Compound, Symmetry, System, Theory, Remark, Result
Pt2Se10SnV2, No. 8, -, rVV10, -, density of electronic states g(E) within roughly 0.4 eV on either side of the Fermi level 0.442 states/eV per atom; spin polarization near EF 45.13 %; highest spin magnetic moment among all atomic sites 1.357 μ_B
LaRuRhAs2, I-4m2, "neutral Rh vacancy, 25-atom cell", r2SCAN+D3(BJ), -, density of electronic states g(E) within roughly 0.4 eV on either side of the Fermi level 0.504 states/eV per atom
TiAu9, C2/m, "neutral Au vacancy (site 2 of 5), 30-atom cell", DFT (r2SCAN), -, density of electronic states g(E) within roughly 0.4 eV on either side of the Fermi level 0.438 states/eV per atom
CdGe2Y2, No. 127, -, optPBE-vdW, -, density of electronic states g(E) within roughly 0.4 eV on either side of the Fermi level 0.319 states/eV per atom
B2V3, No. 127, "Cu_V (6-fold site), doped with 8.33% copper", MS-PBEl, -, density of electronic states g(E) within roughly 0.4 eV on either side of the Fermi level 0.478 states/eV per atom
Mo3ReSe8, Imm2, -, HSE12s, -, density of electronic states g(E) within roughly 0.4 eV on either side of the Fermi level 0.190 states/eV per atom
NbCoCu, Amm2, -, DFT (PBEsol), -, density of electronic states g(E) within roughly 0.4 eV on either side of the Fermi level 1.258 states/eV per atom; spin polarization near EF -4.09 %; highest spin magnetic moment among all atomic sites 0.670 μ_B
Li3Nb4O12Sr, No. 204, "P_O, 1-in-24 replacement", r2SCAN-L, -, density of electronic states g(E) within roughly 0.4 eV on either side of the Fermi level 0.108 states/eV per atom
In3Ir2Mg3Pt, No. 189, -, HISS, -, density of electronic states g(E) within roughly 0.4 eV on either side of the Fermi level 0.321 states/eV per atom
RuV3, No. 63, -, mBEEF, -, density of electronic states g(E) within roughly 0.4 eV on either side of the Fermi level 0.657 states/eV per atom
Ba4CuPd3, No. 25, "Li_Pd (site 1 of 3), 1-in-12 replacement", DFT (r2SCAN), -, density of electronic states g(E) within roughly 0.4 eV on either side of the Fermi level 0.507 states/eV per atom
2H-niobium disulfide, No. 194, "Se_S, 1-in-16 replacement", HSE06+D3(BJ), "doubtful: the cells may differ in a second way, such as a distortion that only some of them made, so their differences needn't come from the stated change", density of electronic states g(E) within roughly 0.4 eV on either side of the Fermi level 0.467 states/eV per atom
Cu7O12Y, No. 204, -, DFT (PBEsol), -, density of electronic states g(E) within roughly 0.4 eV on either side of the Fermi level 0.413 states/eV per atom
Pt3S3Se5V, No. 8, "N_S (site 1 of 3), doped with 16.7% nitrogen", r2SCAN+D3(BJ), -, density of electronic states g(E) within roughly 0.4 eV on either side of the Fermi level 0.236 states/eV per atom; spin polarization near EF 36.71 %; total magnetization of the cell 1.446 μ_B; highest spin magnetic moment among all atomic sites 1.083 μ_B
ordered Ga0.8Al0.2Sb, No. 22, "Se_Sb (site 3 of 3), 1-in-15 replacement", hybrid DFT (HSE06), -, density of electronic states g(E) within roughly 0.4 eV on either side of the Fermi level 0.334 states/eV per atom
BaSr2Zn, C2/m, "In substituting for Zn, 1 in 8", r2SCAN+SOC, -, density of electronic states g(E) within roughly 0.4 eV on either side of the Fermi level 0.958 states/eV per atom